1. an O vacancy near the interface of SiO2 on relaxed Si0.5Ge0.5(001), 0.0 Å into the amorphous SiO2 from interface 1, at a site bonded to 2 Si: HSE06 hybrid DFT (remark: one site in one model; one charge is only metastable; this method missed its lab check) thermodynamic charge transition level ε(0/-1) referenced to the Si$_{0.5}$Ge$_{0.5}$ valence band maximum 3.38 eV, depth of the (0/-1) level below the Si$_{0.5}$Ge$_{0.5}$ conduction band minimum -2.45 eV, trap energy E$_T$ − E$_V$ for the 0/-1 transition, with respect to the a-SiO$_2$ valence band 7.65 eV, energy from the 0/-1 transition level up to the amorphous SiO$_2$ CBM -0.18 eV, thermodynamic charge transition level ε(0/-2) referenced to the Si$_{0.5}$Ge$_{0.5}$ valence band maximum 2.28 eV, depth of the (0/-2) level below the Si$_{0.5}$Ge$_{0.5}$ conduction band minimum -1.35 eV